r²SCAN gives Mg2Ag5In intermetallic (Pbam) a formation energy per atom of -0.1 eV atom⁻¹.